First-principles data

At the DFT (r2SCAN) level, edgarbaileyite (Hg6Si2O7) shows a second-order elastic constant C46 of 5.9 GPa. At the DFT (r2SCAN) level, Ti6VTe2 (P-62m, no. 189) shows a second-order elastic constant C11 of 180 GPa, a second-order elastic constant C12 of 110 GPa, a second-order elastic constant C13 of 76.4 GPa, a second-order elastic constant C33 of 152 GPa and a second-order elastic constant C44 of 67.6 GPa. At the DFT (r2SCAN) level, Y2NiZn (P21/m, no. 11) shows a second-order elastic constant C44 of 29.5 GPa, a second-order elastic constant C55 of 12.7 GPa, a second-order elastic constant C66 of 31.6 GPa, a second-order elastic constant C15 of -0.7 GPa, a second-order elastic constant C25 of 2.6 GPa and a second-order elastic constant C35 of 3.1 GPa. At the r2SCAN+rVV10 level, VOF3 (P21/c, no. 14) shows a second-order elastic constant C44 of 16.3 GPa, a second-order elastic constant C55 of 14.4 GPa, a second-order elastic constant C66 of 25.7 GPa, a second-order elastic constant C15 of 2.0 GPa, a second-order elastic constant C25 of 2.9 GPa and a second-order elastic constant C35 of 2.5 GPa. At the DFT (r2SCAN) level, La3Pd4P4 (Immm, no. 71) shows a second-order elastic constant C44 of 73.3 GPa, a second-order elastic constant C55 of 52.8 GPa and a second-order elastic constant C66 of 51.0 GPa. At the DFT (r2SCAN) level, IrAu2Zn6 (C2/m, no. 12) shows a second-order elastic constant C44 of 79.2 GPa, a second-order elastic constant C55 of 44.9 GPa, a second-order elastic constant C66 of 65.7 GPa, a second-order elastic constant C15 of 2.5 GPa, a second-order elastic constant C25 of 9.0 GPa and a second-order elastic constant C35 of -13.2 GPa. At the DFT (r2SCAN) level, CrB (Pnma, no. 62) shows a second-order elastic constant C11 of 359 GPa, a second-order elastic constant C12 of 99.0 GPa, a second-order elastic constant C13 of 108 GPa, a second-order elastic constant C22 of 468 GPa, a second-order elastic constant C23 of 73.6 GPa and a second-order elastic constant C33 of 428 GPa. According to DFT (r2SCAN), ScNiRuIn (Pmmm, no. 47) has a second-order elastic constant C44 of 86.4 GPa, a second-order elastic constant C55 of 96.3 GPa and a second-order elastic constant C66 of 68.5 GPa. According to DFT (r2SCAN), LaHfCo6B4 (Pmmm, no. 47) has a second-order elastic constant C44 of 149 GPa, a second-order elastic constant C55 of 142 GPa and a second-order elastic constant C66 of 143 GPa. According to DFT (r2SCAN), SrPdAl4 (Pmma, no. 51) has a second-order elastic constant C44 of 48.8 GPa, a second-order elastic constant C55 of 29.9 GPa and a second-order elastic constant C66 of 67.8 GPa. At the DFT (r2SCAN) level, Nb2GaC (R3m, no. 160) shows a second-order elastic constant C11 of 335 GPa, a second-order elastic constant C12 of 96.6 GPa, a second-order elastic constant C13 of 132 GPa, a second-order elastic constant C33 of 308 GPa, a second-order elastic constant C44 of 131 GPa and a second-order elastic constant C14 of -18.9 GPa. At the r2SCAN+rVV10 level, C34H28Cl4Cu2N2O8 (P-1) shows a second-order elastic constant C11 of 44.4 GPa, a second-order elastic constant C12 of 7.3 GPa, a second-order elastic constant C13 of 3.7 GPa, a second-order elastic constant C22 of 18.7 GPa, a second-order elastic constant C23 of 3.3 GPa and a second-order elastic constant C33 of 27.2 GPa.